Computed values

## Bi2CTi2 [No. 166]
r2SCAN results
volume: 20.6 Å³/atom

## B2PtS2 [No. 14]
r2SCAN results
energy of formation: -0.15 eV/atom

## Mg10Pd9Au2 [I4mm]
r2SCAN results
volume: 16.0 Å³/atom

## Fe2Al [P-3m1]
r2SCAN results
volume: 12.3 Å³/atom

## AgGaS4Sn [No. 82]
r2SCAN+rVV10 results
volume: 23.3 Å³/atom

## NiCuZn [C2/m]
r2SCAN results
energy above competing phases: 49 meV/atom

## K3O4V [No. 62]
the Bethe-Salpeter equation (on r2SCAN's bands) results
binding energy of the lowest singlet exciton by the Bethe-Salpeter equation: 2.943 eV
separation of the lowest singlet from the first that isn't dark: 327 meV
height of the lowest singlet exciton above the lowest triplet: 344.9 meV

## CsThRu4As4 [P4/mmm]
PBE results
volume: 21.9 Å³/atom

## Si, doped with 10^20.36 cm⁻³ Ga, grown at 1200 °C
VASP (PBEsol with hybrid band edges) results
log10 of the holes per cm³: 20.36
supersaturation: 0.194 eV

## CsHf2N3 [No. 164]
r2SCAN results
net moment: 0.00 μB/atom

## eulytite (Bi4O12Si3)
DD-r2SCANH with spin-orbit coupling results
excess of the least direct gap over the band gap by DD-r2SCANH: 0.07 eV

## N2Si2Th(11-22) slab [No. 164]
r2SCAN results
surface energy: 1.40 J/m2

## NbRh11 [P-62m]
PBE results
energy of formation: -0.14 eV/atom

## L10 AuCu(100) slab [No. 123]
PBE results
surface energy: 1.09 J/m2

## SiO2: α-quartz with 1 O and 1 H added, in charge state +1, structure f11fc7
Our DFT code (PBEsol) results
energy from the start: -0.10 eV

## ZnCo2O4 [Fd-3m]
r2SCAN+U results
energy of formation: -1.44 eV/atom